First-principles data

B₅P₂As₂Sb [Imm2] / hybrid DFT (HSE06) / computed energy gap 1.13 eV
CdZn₂O₃ [Cm], +0.75% axial strain in the [100] direction / GLLB-SC / computed energy gap 1.55 eV
NaInCl₄ [R-3m] / MS2 / computed energy gap 2.28 eV
CoNiSi₄ [P4/nmm] / WC / computed energy gap 0.00 eV
ordered WSe₁.₅Te₀.₅, ultrathin sheet / LDA+SOC / computed energy gap 1.09 eV
AlYO₃ [P3m1], at 6 GPa / GW (G₀W₀@PBE) / computed energy gap 4.79 eV
La2FeScO6 [P4/mmm], at 5 GPa / hybrid DFT (HSE06) / computed energy gap 0.00 eV
ordered CdS₀.₂Te₀.₈ [R3m] / PBEsol0 / computed energy gap 1.71 eV
Pb2ZrSnO6 [Fm-3m], at 7.5 GPa / AM05 / computed energy gap 2.55 eV
Cd₂SO [P4/mmm], +0.5% equibiaxial strain in (110) / r²SCAN+D4 / computed energy gap 0.57 eV
Cd2PCl, sheet, +1.6% uniaxial strain in its plane, at right angles to a shortest lattice vector / WC / computed energy gap 0.00 eV
HfSi₂O₆ [C222] / hybrid DFT (HSE06) / computed energy gap 6.60 eV